First-principles data

Q: What does DFT-HSE06 give for a Ga vacancy with added 3 H near the interface of SiO2 on the polar faces of GaN (3.3 Å inside GaN from interface 1, SiO<sub>2</sub>/GaN on the (0001) Ga face) (remark: one site in one model)?
A: The net spin moment (charge state 0) is 0.00 μB.

Q: What does DFT-HSE06 give for an O vacancy in the interfacial region of orthorhombic Hf<sub>0.5</sub>Zr<sub>0.5</sub>O<sub>2</sub>(100) on amorphous Al<sub>2</sub>O<sub>3</sub> (site bonded to 2 Hf and 2 Zr, 2.8 Å on the orthorhombic Hf<sub>0.5</sub>Zr<sub>0.5</sub>O<sub>2</sub> side of interface 2) (remark: one site in one model)?
A: The net spin moment (charge state -1) is 1 μB, the shortest distance across the vacancy, Hf-Zr (charge state -1) is 3.25 Å and the largest Hirshfeld spin of one atom, on Zr (charge state -1) is 0.33 μB.

Q: What does DFT-HSE06 give for W on Ga's site with added H near the interface of amorphous Al2O3 on β-Ga2O3(-201) (2.3 Å on the β-Ga<sub>2</sub>O<sub>3</sub> side of interface 1) (remark: one site in one model)?
A: The net spin moment (charge state 0) is 2 μB and the largest Hirshfeld spin of one atom, on W (charge state 0) is 1.58 μB.

Q: What does DFT-HSE06 give for C on Si's site with added F near the interface of SiO2 on the polar faces of 4H-SiC (3.2 Å into the 4H-SiC from interface 1, the Si face, (0001), of 4H-SiC against SiO2) (remark: one site in one model; its depth differs with its charge)?
A: The net spin moment (charge state 0) is 1 μB and the largest Hirshfeld spin of one atom, on C (charge state 0) is 0.47 μB.